First-principles data

r2SCAN gives TiVInC(11-20) surface (space group P6_3mc) (7.6-Å-thick slab) a density of states within about 0.2 eV of the Fermi level of 0.612 states/eV per atom.

PBEsol gives a (100) thin film of Sc2Pt2Ga (slab thickness of about 8 Å, indexed in the ordered cell, Ga atoms nearest the surface replaced with Al) a density of states within about 0.2 eV of the Fermi level of 0.756 states/eV per atom.

HSE06 gives Ba2SrMg(110) surface (space group P4mm) (15.0-Å-thick slab) a density of states within about 0.2 eV of the Fermi level of 1.153 states/eV per atom.

r2SCAN gives PtAl4Ge(101) surface (space group P4/mmm) (10.3-Å-thick slab) a density of states within about 0.2 eV of the Fermi level of 0.156 states/eV per atom.

HISS gives a (100) thin film of NiS2 (about 9 Å thick, with oxygen in place of the outermost sulfur) a density of states within about 0.2 eV of the Fermi level of 0.453 states/eV per atom.

r2SCAN predicts that a (101) film of ScTa2Ga4 (about 13 Å thick (on the ordered crystal's own axes), with Zn for the outermost Ga) has a density of states within about 0.2 eV of the Fermi level of 0.768 states/eV per atom.

HSE06 gives a (010) film of BaSr2Ga2Si2 (about 12 Å thick (on the ordered crystal's own axes), with Na for the outermost Ba) a density of states within about 0.2 eV of the Fermi level of 0.266 states/eV per atom.

r2SCAN gives CaLa2As2 (space group P4/mbm) a density of states within about 0.2 eV of the Fermi level of 0.338 states/eV per atom.

HSE06 predicts that a (100) thin film of YbCuSb2 (about 13 Å thick, with lutetium in place of the outermost ytterbium) has a density of states within about 0.2 eV of the Fermi level of 0.318 states/eV per atom.

GAM gives Pd5Ni(10-10) surface (space group R32) (4.0-Å-thick slab) a density of states within about 0.2 eV of the Fermi level of 1.676 states/eV per atom, a spin polarisation near the Fermi level of -68.78 % and a largest spin moment on one atom of 1.068 μB.

HISS gives the (101) surface of Hf4ZrCo5 (space group P4/mmm) (9.2 Å film) a density of states within about 0.2 eV of the Fermi level of 0.298 states/eV per atom, a spin polarisation near the Fermi level of 45.28 % and a largest spin moment on one atom of 1.773 μB.

HSE06 predicts that ScPtIn2(100) surface (space group I4/mmm) (6.7-Å-thick slab) (remark: doubtful) has a density of states within about 0.2 eV of the Fermi level of 0.597 states/eV per atom.

HSE06 predicts that the (100) surface of CoTi2S4 (space group C2/m) (5.5 Å film) has a density of states within about 0.2 eV of the Fermi level of 0.220 states/eV per atom, a spin polarisation near the Fermi level of 99.98 % and a largest spin moment on one atom of 0.923 μB.

rVV10 gives a two-dimensional crystal of Hf2Zr2VSe10 (space group C2/m) (layer count 1) a density of states within about 0.2 eV of the Fermi level of 0.353 states/eV per atom, a spin polarisation near the Fermi level of 80.79 % and a largest spin moment on one atom of 1.252 μB.

optPBE-vdW gives MgY2Sc(110) surface (space group P4/mmm) (5.0-Å-thick slab) a density of states within about 0.2 eV of the Fermi level of 2.198 states/eV per atom.

r2SCAN predicts that Cu3Al4 (space group R3m) has a density of states within about 0.2 eV of the Fermi level of 0.323 states/eV per atom.